Simulation summary

Within r2SCAN+D3(BJ), the (11-20) rhombohedral Al1 Lu1 Mg1 O4 surface in R3m (8.4-Å-thick slab) is found to have a surface energy σ of 1.50 J/m^2.